DFT-PBEsol predicts that monoclinic AuIn$_3$ [C2/m, #12] has a shortest distance from In to its first shell of neighbours of 2.797 Å and a longest distance from In to its first shell of neighbours of 3.576 Å.
DFT-PBE predicts that trigonal AuAg$_2$In [P3m1, #156] (+2.4% biaxial strain in the (11-20) plane) (remark: doubtful) has a shortest distance from In to its first shell of neighbours of 2.979 Å.
DFT-PBEsol predicts that In6Te7 [P21/m] has a shortest distance from In to its first shell of neighbours of 2.833 Å and a longest distance from In to its first shell of neighbours of 3.658 Å.
DFT-PBE gives monoclinic In$_2$Hf$_2$O$_7$ [C2/m, #12] a shortest distance from In to its first shell of neighbours of 2.132 Å and a longest distance from In to its first shell of neighbours of 2.303 Å.
DFT-PBE gives thortveitite-type In2Ge2O7 [C2/m] a shortest distance from In to its first shell of neighbours of 2.152 Å and a longest distance from In to its first shell of neighbours of 2.255 Å.
DFT (r2SCAN) gives monoclinic In$_6$PAs$_2$Sb$_3$ [Cm, #8] a shortest distance from In to its first shell of neighbours of 2.645 Å and a longest distance from In to its first shell of neighbours of 3.227 Å.
DFT (r2SCAN) predicts that monoclinic In$_4$GaAlAs$_6$ [Cm, #8] has a shortest distance from In to its first shell of neighbours of 2.622 Å and a longest distance from In to its first shell of neighbours of 2.634 Å.
DFT-PBEsol predicts that monoclinic Ga$_3$Al$_2$InSb$_6$ [Cm, #8] has a shortest distance from In to its first shell of neighbours of 2.961 Å and a longest distance from In to its first shell of neighbours of 3.303 Å.
DFT-PBE gives monoclinic ordered Sc$_{0.75}$In$_{0.25}$N [C2/m, #12] a shortest distance from In to its first shell of neighbours of 2.337 Å and a longest distance from In to its first shell of neighbours of 2.346 Å.
DFT-PBEsol predicts that monoclinic ordered In$_{0.5}$Ga$_{0.5}$P [Cm, #8] has a shortest distance from In to its first shell of neighbours of 2.507 Å and a longest distance from In to its first shell of neighbours of 2.566 Å.
DFT-PBEsol gives monoclinic In$_4$Al$_2$N$_5$P [Cm, #8] a shortest distance from In to its first shell of neighbours of 2.108 Å and a longest distance from In to its first shell of neighbours of 2.431 Å.
DFT-PBE predicts that monoclinic InAlO$_3$ [Cc, #9] has a shortest distance from In to its first shell of neighbours of 2.096 Å and a longest distance from In to its first shell of neighbours of 2.175 Å.
r²SCAN+D3(BJ) predicts that monoclinic ordered In$_{0.5}$Ga$_{0.5}$S$_{0.125}$Se$_{0.875}$ [Pm, #6] has a shortest distance from In to its first shell of neighbours of 2.605 Å and a longest distance from In to its first shell of neighbours of 2.617 Å.
DFT-PBEsol gives monoclinic ordered In$_{0.75}$Ga$_{0.25}$N [Pm, #6] a shortest distance from In to its first shell of neighbours of 2.121 Å and a longest distance from In to its first shell of neighbours of 2.200 Å.
DFT (r2SCAN) gives monoclinic InGaS$_3$ [C2/m, #12] a shortest distance from In to its first shell of neighbours of 2.553 Å and a longest distance from In to its first shell of neighbours of 2.848 Å.
DFT-PBEsol predicts that monoclinic In$_5$GaSb$_6$ [Pm, #6] has a shortest distance from In to its first shell of neighbours of 2.801 Å and a longest distance from In to its first shell of neighbours of 2.851 Å.
DFT-PBEsol predicts that monoclinic GaInO$_3$ [C2/m, #12] has a shortest distance from In to its first shell of neighbours of 2.066 Å and a longest distance from In to its first shell of neighbours of 2.371 Å.
DFT-PBEsol predicts that In3P2As [Cc] has a shortest distance from In to its first shell of neighbours of 2.542 Å and a longest distance from In to its first shell of neighbours of 2.627 Å.
DFT (LDA) predicts that InAlN2 [Cm] has a shortest distance from In to its first shell of neighbours of 2.078 Å and a longest distance from In to its first shell of neighbours of 2.153 Å.
DFT-PBE gives monoclinic InAuS$_3$ [C2/c, #15] a shortest distance from In to its first shell of neighbours of 2.579 Å and a longest distance from In to its first shell of neighbours of 2.955 Å.
DFT-PBEsol predicts that monoclinic ordered In$_{0.4}$Ga$_{0.2}$Al$_{0.4}$P [Cm, #8] has a shortest distance from In to its first shell of neighbours of 2.514 Å and a longest distance from In to its first shell of neighbours of 2.539 Å.
PBE+D3(BJ) predicts that In2TeSe [Cm] has a shortest distance from In to its first shell of neighbours of 2.669 Å and a longest distance from In to its first shell of neighbours of 2.855 Å.
DFT-PBEsol gives ScInN2 [C2/m] a shortest distance from In to its first shell of neighbours of 2.283 Å and a longest distance from In to its first shell of neighbours of 2.359 Å.
DFT (r2SCAN) predicts that monoclinic ScCu$_2$InO$_4$ [C2/m, #12] has a shortest distance from In to its first shell of neighbours of 2.176 Å and a longest distance from In to its first shell of neighbours of 2.196 Å.
DFT-PBEsol gives Y2ScInN4 [C2/m] a shortest distance from In to its first shell of neighbours of 2.359 Å and a longest distance from In to its first shell of neighbours of 2.399 Å.
DFT-PBEsol gives monoclinic ordered In$_{0.25}$Ga$_{0.5}$Al$_{0.25}$Sb [Cm, #8] a shortest distance from In to its first shell of neighbours of 2.775 Å and a longest distance from In to its first shell of neighbours of 2.806 Å.
DFT (r2SCAN) gives monoclinic ordered In$_{0.625}$Ga$_{0.375}$P$_{0.375}$Sb$_{0.625}$ [Pm, #6] a shortest distance from In to its first shell of neighbours of 2.574 Å and a longest distance from In to its first shell of neighbours of 2.842 Å.
DFT-PBE gives monoclinic ScIn$_2$AlO$_6$ [Cm, #8] a shortest distance from In to its first shell of neighbours of 2.009 Å and a longest distance from In to its first shell of neighbours of 2.310 Å.
DFT-PBEsol gives In2Ga2As3Sb [Cm] a shortest distance from In to its first shell of neighbours of 2.614 Å and a longest distance from In to its first shell of neighbours of 2.790 Å.
DFT-PBEsol gives monoclinic AgInCuSn [Pm, #6] a shortest distance from In to its first shell of neighbours of 2.691 Å and a longest distance from In to its first shell of neighbours of 3.204 Å.
DFT-PBEsol predicts that monoclinic ordered InP$_{0.25}$Sb$_{0.75}$ [Cm, #8] has a shortest distance from In to its first shell of neighbours of 2.555 Å and a longest distance from In to its first shell of neighbours of 2.864 Å.
DFT-PBEsol predicts that InGaAl4N6 [Cm] has a shortest distance from In to its first shell of neighbours of 2.095 Å and a longest distance from In to its first shell of neighbours of 2.124 Å.